Calculated properties

a-InGaZnO4 (cooling rate 3 K/ps), O atom (bonded to 1 In, 2 Ga and 1 Zn; 3.82 Å from the defect) at interstitial H (charge +1; as a hydroxyl; nearest metals Zn at 2.4 Å, Zn at 2.5 Å, In at 2.6 Å, In at 2.8 Å and Ga at 3.3 Å) by HSE06 on r²SCAN geometries (remark: such values missed their lab check; a learned potential made the glass) → quadrupole coupling C_Q of ¹⁷O -2.96 MHz